DFT results

r2SCAN+rVV10 gives the reaction MoCl5 → MoCl4* + Cl* at a full inhibitor layer of 3-hexyne (bound by hexyne → C6H9* + ½ H2; 2.7 per nm²), less one molecule per cell, on bare Cu(111) (1.48 nm² cell) (remark: an unconfirmed saddle; the inhibitors move aside, over an unknown barrier) a Bader charge of the reacting Cu atom at the transition state of 0.12 e, a Bader charge of the reacting Mo atom at the transition state of 1.50 e and a Bader charge of the reacting Cl atom at the transition state of -0.58 e.